DFT results

rev-vdW-DF2 on r2SCAN+rVV10 geometries gives the reaction W-O + NH3 → W-NH2 + H-O of one molecule with one W-O bond in WO3 (amorphous) (one typical bond, r = 1.93 Å, θ(W–O–W) = 109°, nearest neighbors of attacked W: 6 O, of leaving O: 2 W) (remark: the same calculation in r2SCAN+rVV10 missed its lab check on reaction energies; a learned potential made the glass; its cells are open ones, with large voids; the search is unsure in glasses with a metal; the attacked bond doesn't fully break) a product-state energy with the free molecule plus empty glass as the zero of energy (negative = more stable) of 0.08 eV.
RPBE//rev-vdW-DF2 gives the surface reaction of adsorbed Al(CH3)3Cl with adsorbed Cu, giving adsorbed Al(CH3)2Cl and Cu(CH3), on the mixed Al/Cu-terminated (101) face of θ-CuAl2 (remark: this method puts whole depositions too far uphill) a ΔE of reaction with adsorbates at infinite separation of -0.29 eV.
r2SCAN+rVV10//rev-vdW-DF2 predicts that CH3CH2I* decomposition to C2H5* + I* over Rh(111) in the presence of coadsorbed ethylcyclopentadienyl (EtCp) at 1.9 nm⁻² (slab cell with a surface area of 1.57 nm²) (remark: not checked against measurements; the slab's lower magnetic state isn't used) has a ΔE of reaction with adsorbates at infinite separation of -1.38 eV.
optB88-vdW//rev-vdW-DF2 predicts that NiI* → Ni* + I* on Al-terminated NiAl(100) (remark: this method puts whole depositions too far uphill) has a ΔE of reaction with adsorbates at infinite separation of 0.09 eV.
RPBE//rev-vdW-DF2 predicts that the reaction Ir(hfac)(CO)2* + O* → Ir(CO)2* + CF3C(O)2CHC(CF3)O* on Ir(100) (hfac: hexafluoroacetylacetonate) (remark: this method puts whole depositions too far uphill) has a ΔE of reaction with adsorbates at infinite separation of -0.11 eV.
rev-vdW-DF2 on r2SCAN+rVV10 geometries predicts that the reaction Ge-S + H2 → Ge-H + H-S of one molecule with one Ge-S bond in amorphous GeS2 (at one 2.22 Å bond picked as typical, with the attacked Ge bonded to 4 S, and the leaving S to 2 Ge at an angle of 106° to the bond) (remark: the same calculation in r2SCAN+rVV10 missed its lab check on reaction energies; a learned potential made the glass) has a product-state energy with the free molecule plus empty glass as the zero of energy (negative = more stable) of 0.45 eV.
rev-vdW-DF2//r2SCAN+rVV10 gives the reaction O-GaEt2* + H2O → O-GaEt(OH)* + C2H6 (co-reactant's ligand exchange; following O-H* + GaEt3 → O-GaEt2* + C2H6; the grafted Ga is bonded to one O and one OH of the surface) on hydroxylated α-Al2O3(0001), with 15.3 bridging OH per nm² (1.37 nm² cell) (remark: not checked against measurements) a final-state energy with the by-product desorbed, referenced to the isolated reactants of -1.13 eV, a ΔE (separated reactants → adsorbed products, before desorption) of -1.34 eV and a desorption energy of the gas-phase product of 0.22 eV.
RPBE//rev-vdW-DF2 predicts that the reaction Zr(CH3)2Cp2* + H* → Zr(CH3)Cp2* + CH4* on Al-terminated D023-ZrAl3(110) (remark: this method puts whole depositions too far uphill) has a ΔE of reaction with adsorbates at infinite separation of -0.79 eV.
optB88-vdW//rev-vdW-DF2 predicts that the reaction HCOOH* → HCOO* + H* on Mo(321) precovered with 6.3 Br per nm² (1.11 nm² cell) (remark: not checked against measurements) has a ΔE of reaction with adsorbates at infinite separation of -1.14 eV.
r2SCAN+rVV10//rev-vdW-DF2 gives the reaction SiH3SiHSiH3* → SiH3SiH* + SiH3* on Si/Ti-terminated Ti5Si3(0001) (remark: not checked against measurements; run without spin, with rev-vdW-DF2's change with spin added; the program warned about an electronic state) a ΔE of reaction with adsorbates at infinite separation of -1.20 eV.
PBE0-D3(BJ) on r2SCAN+rVV10 geometries predicts that the reaction Si-C + HCl → Si-Cl + H-C of one molecule with one Si-C bond in hydrogenated amorphous silicon carbonitride (SiCN:H) with 21% H (modelled as Si46N32C26H28) (at one 1.94 Å bond picked for a low transition state, with the attacked Si bonded to 2 N and 2 C, and the leaving C to 4 Si at angles of 85°, 91° and 134° to the bond) (remark: the same calculation in r2SCAN+rVV10 missed its lab check on reaction energies; the glass is a bond-switching model; this glass's gap and easiest reactions may be those of defects) has a product-state energy with the free molecule plus empty glass as the zero of energy (negative = more stable) of -0.14 eV.
RPBE//rev-vdW-DF2 predicts that the dissociation of adsorbed AlHF into adsorbed AlF and H on the Al/Ru-terminated RuAl(110) surface (remark: this method puts whole depositions too far uphill) has a ΔE of reaction with adsorbates at infinite separation of 0.09 eV.
HSE06-D3(BJ)//r2SCAN+rVV10 predicts that the reaction OH* + H* → H2O(g) (recombinative desorption) at an adatom and the nearest rest atom (N-H and Al-OH) on 2×2-reconstructed AlN(0001) with N adatoms and H termination outside the reaction site (in-plane supercell area 1.00 nm²) (remark: not checked against measurements; other bonds change too) has an E_rxn to fully separated products of 4.24 eV, a ΔEr to the adsorbed product state, prior to desorption of 1.63 eV and a desorption energy of the gaseous product of 2.61 eV.
PBE0-D3(BJ) on r2SCAN+rVV10 geometries gives the reaction As-As + HCl → As-Cl + H-As of one molecule with one As-As bond in As2Se3 (amorphous) (at one 2.53 Å bond picked for a low product, with the attacked As bonded to 2 Se and 1 As, and the leaving As to 1 Se and 2 As at angles of 85° and 95° to the bond) (remark: the same calculation in r2SCAN+rVV10 missed its lab check on reaction energies; a learned potential made the glass) a product-state energy with the free molecule plus empty glass as the zero of energy (negative = more stable) of -0.21 eV.
RPBE//rev-vdW-DF2 gives the reaction Si3H8* → SiH3SiH2SiH2* + H* on Si-terminated Mo3Si(110) precovered with 3.0 CO per nm² (1.35 nm² cell) (remark: not checked against measurements; it may split as it lands) a ΔE of reaction with adsorbates at infinite separation of 0.00 eV.
optB88-vdW//rev-vdW-DF2 predicts that the reaction CHCHC* → CHC* + CH* on Al-terminated Ni2Al3(10-11) (remark: not checked against measurements) has a ΔE of reaction with adsorbates at infinite separation of -0.36 eV.